With r²SCAN+rVV10 with HSE06 band edges, we obtain for monolayer Mo$_{0.25}$W$_{0.75}$Te$_{2}$ stacked on monolayer HfSSe (remark: unreliable, as it has next to no gap; this method failed a lab check: barrier for holes) a hole barrier from HfSSe into Mo$_{0.25}$W$_{0.75}$Te$_{2}$ of -1.271 eV.

With DFT (r2SCAN), we obtain for crystalline Mo3HfN4 on amorphous HfO2 with 4.5 O/nm² between them (remark: a learned potential made the glass) a separated-electrode WF of 5.796 eV.

With r²SCAN+rVV10, we obtain for Ag(111) deposited on molybdenum disilicide-structured MoSi$_{2}$(001) an ideal work of separation (W$_{sep}$) of 2.22 J/m², a work of adhesion W$_{ad}$ (at most 2γ_metal) of 2.22 J/m², a contact angle of 37 degrees and a metal–substrate distance of 2.15 Å.

With r²SCAN+rVV10, we obtain for Ir(111) deposited on molybdite-structured MoO$_{3}$(100) (remark: this method failed a lab check: a work of adhesion's change between two substrates) an ideal work of separation (W$_{sep}$) of 0.84 J/m², a work of adhesion W$_{ad}$ (at most 2γ_metal) of 0.84 J/m² and a contact angle of 135 degrees.

With r²SCAN+rVV10 with HSE06 band edges, we obtain for Pnma Sr3GeO(100) on I4/mcm BaTe2(112) a hole barrier from Sr$_{3}$GeO into BaTe$_{2}$ of 0.92 eV and an electron barrier from BaTe$_{2}$ into Sr$_{3}$GeO of 0.50 eV.

Calculations on a ScGe$_{2}$(021)/TiAl(110) junction with r²SCAN+rVV10 yield a separation work of 2.85 J/m², a d$_{min}$ (film–substrate) of 2.52 Å and a ΔΦ (ScGe$_{2}$ relative to TiAl) of 0.49 eV.

Calculations on the junction between BaZr$_{0.25}$Sn$_{0.75}$O$_{3}$ and PbZrO$_{3}$ grown on Ba$_{0.5}$Sr$_{0.5}$HfO$_{3}$(001) with a dielectric-dependent hybrid+SOC yield a hole barrier from BaZr$_{0.25}$Sn$_{0.75}$O$_{3}$ into PbZrO$_{3}$ of -1.244 eV, a computed E$_{g}$(BaZr$_{0.25}$Sn$_{0.75}$O$_{3}$) of 4.709 eV and a computed E$_{g}$(PbZrO$_{3}$) of 3.505 eV.

Calculations on Pnma LaScO3(100) on Im-3m Fe(110) with r²SCAN+rVV10 (remark: this method missed its lab check) yield an out-of-plane static ε$_{r}$ of the film of 28.0.

Calculations on β-Al1.25Ga0.75O3/β-Ga2O3 on β-Al0.75Ga1.25O3(−201) with a dielectric-dependent hybrid+SOC yield an electron barrier from β-Al$_{1.25}$Ga$_{0.75}$O$_{3}$ into β-Ga$_{2}$O$_{3}$ of -1.081 eV, a computed E$_{g}$(β-Al$_{1.25}$Ga$_{0.75}$O$_{3}$) of 6.578 eV and a computed E$_{g}$(β-Ga$_{2}$O$_{3}$) of 5.210 eV.

With r²SCAN+rVV10 with HSE06 band edges, we obtain for I-42d ZnGeAs2(100) on I-42d ZnSiAs2(100), fit 3 (remark: not checked against measurements) a hole barrier from ZnGeAs$_{2}$ into ZnSiAs$_{2}$ of 0.26 eV and an electron barrier from ZnSiAs$_{2}$ into ZnGeAs$_{2}$ of -0.41 eV.

Calculations on a-Si$_{0.6}$Ge$_{0.4}$O$_{2}$ on GaN with DFT (r2SCAN) (remark: a learned potential made the glass) yield a mass density of the insulator of 2.782 g cm⁻³ and a high-frequency dielectric constant of the insulator of 2.260.

Calculations on Ru2Si on Si(110), with segregated Sc with r²SCAN with HSE06 band edges (remark: this method failed its lab check) yield an n-type Schottky barrier height of 0.45 eV and a p-type Schottky barrier height of 0.67 eV.

With r²SCAN+rVV10, we obtain for a Ga$_{2}$AsP(100) [zincblende (110)]/AlGaAs$_{2}$(112) [zincblende (110)] junction, lattice match 2 (remark: not checked against measurements) a hole barrier from Ga$_{2}$AsP into AlGaAs$_{2}$ of 0.06 eV and an electron barrier from AlGaAs$_{2}$ into Ga$_{2}$AsP of 0.08 eV.

Calculations on Au(111) deposited on ZrO$_{2}$(210) (polar orthorhombic hafnia type) with r²SCAN+rVV10 (remark: this method failed a lab check: a work of adhesion's change between two substrates) yield an ideal work of separation (W$_{sep}$) of 0.90 J/m², a work of adhesion W$_{ad}$ (at most 2γ_metal) of 0.90 J/m² and a contact angle of 105 degrees.

With r²SCAN+rVV10 with HSE06 band edges, we obtain for an AgScSe$_{2}$(0001)/Ta$_{3}$N$_{5}$(001) junction a hole barrier from AgScSe$_{2}$ into Ta$_{3}$N$_{5}$ of 0.73 eV and an electron barrier from Ta$_{3}$N$_{5}$ into AgScSe$_{2}$ of -0.16 eV.

Calculations on La dopant on the interfacial Ti site of the TiSi(101)/Si(001) contact (1.69·10¹⁴ at./cm²) with hybrid DFT (HSE06) (remark: another sort of site lies lower; an idealized interface; the same calculation in r2SCAN failed its lab check) yield a Φ$_{Bn}$ of 0.47 eV and a φ$_{B}$,p of 0.69 eV.

With dielectric-dependent PBE0, we obtain for amorphous Hf0.8Al0.2O1.9 on GaAs (remark: a learned potential made the glass; this method failed its lab check) a computed insulator bandgap E$_{g}$ of 6.390 eV.

With DFT (r2SCAN), we obtain for LaZn on α-Ga2O3(0001) an interface energy per unit area of -5.84 J/m².

Calculations on CaTi$_{2}$O$_{4}$(001) deposited on rhombohedral Al$_{2}$O$_{3}$(01$\bar{1}$2) with r²SCAN+rVV10 with HSE06 band edges (remark: this method failed a lab check: a barrier's change between two metals on one substrate) yield an n-type Schottky barrier height of 2.72 eV and a p-type Schottky barrier height of 5.48 eV.

With r²SCAN+rVV10, we obtain for a PdAs$_{2}$(100)/HfPdSn(100) junction (remark: this method failed a lab check: work of separation) a separation work of 2.11 J/m².

Calculations on CuAl$_{2}$(211) deposited on ZnSnSb$_{2}$(110) with r²SCAN+rVV10 with HSE06 band edges (remark: this method failed a lab check: a barrier's change between two metals on one substrate) yield an n-type Schottky barrier height of 0.24 eV and a p-type Schottky barrier height of 0.12 eV.

With r²SCAN+rVV10 with HSE06 band edges, we obtain for Cu(111) on KCl(001) (rock salt structure) an n-type Schottky barrier height of 2.83 eV.

Calculations on Fm-3m InTe(110) on Fd-3m Ca2Nb2O7(110) with r²SCAN+rVV10 with HSE06 band edges (remark: this method failed a lab check: a barrier's change between two metals on one substrate) yield an n-type Schottky barrier height of 0.20 eV and a p-type Schottky barrier height of 2.73 eV.

With r²SCAN with HSE06 band edges, we obtain for a largely disordered Al$_{3}$Ir/a-ZrO$_{2}$ gate stack, interfacial oxygen 2 nm⁻² (remark: a learned potential made the glass; doubtful) a p-type Schottky barrier height of 4.349 eV.

Calculations on an Al(110)/BaB$_{2}$Se$_{6}$(001) junction with r²SCAN+rVV10 (remark: this method failed a lab check: work of separation) yield a separation work of 0.69 J/m².

Calculations on the junction between BaSn$_{0.25}$Ti$_{0.75}$O$_{3}$ and YSc$_{0.75}$In$_{0.25}$O$_{3}$ grown on NdScO$_{3}$(001) with a dielectric-dependent hybrid+SOC (remark: this method failed a lab check: barrier for electrons) yield an electron barrier from BaSn$_{0.25}$Ti$_{0.75}$O$_{3}$ into YSc$_{0.75}$In$_{0.25}$O$_{3}$ of 2.925 eV.

With r²SCAN+rVV10, we obtain for Pm-3m RbAu(110) on Pnnm RuSb2(110) a separation work of 0.82 J/m², a d$_{min}$ (film–substrate) of 2.70 Å and an interfacial dipole of -2.09 eV.

With r²SCAN+rVV10, we obtain for Fdd2 Sr3P4(010) on Pnma GeS(100) a separation work of 0.65 J/m², a d$_{min}$ (film–substrate) of 2.52 Å and an interfacial dipole of -1.51 eV.

Calculations on the junction between In$_{0.8125}$Ga$_{0.1875}$As and In$_{0.9375}$Ga$_{0.0625}$As$_{0.3125}$P$_{0.6875}$ grown on InP(001) with HSE06+SOC yield an electron barrier from In$_{0.8125}$Ga$_{0.1875}$As into In$_{0.9375}$Ga$_{0.0625}$As$_{0.3125}$P$_{0.6875}$ of 0.280 eV, a hole barrier from In$_{0.8125}$Ga$_{0.1875}$As into In$_{0.9375}$Ga$_{0.0625}$As$_{0.3125}$P$_{0.6875}$ of 0.336 eV, a computed E$_{g}$(In$_{0.8125}$Ga$_{0.1875}$As) of 0.421 eV and a computed E$_{g}$(In$_{0.9375}$Ga$_{0.0625}$As$_{0.3125}$P$_{0.6875}$) of 1.038 eV.

Calculations on Fm-3m RbI(100) on F-43m BN(100) with r²SCAN+rVV10 with HSE06 band edges yield a hole barrier from RbI into BN of -0.56 eV and an electron barrier from BN into RbI of -1.75 eV.

Calculations on a film of Ir$_{2}$Si on AlGaAs$_{2}$(110) with r²SCAN with HSE06 band edges (remark: this method failed its lab check) yield an n-type Schottky barrier height of 1.06 eV and a p-type Schottky barrier height of 0.68 eV.

With r²SCAN+rVV10, we obtain for C2/c Cu6Sn5(001) on Fm-3m Th(100) a separation work of 2.63 J/m², a d$_{min}$ (film–substrate) of 2.89 Å and a ΔΦ (Cu$_{6}$Sn$_{5}$ relative to Th) of 0.90 eV.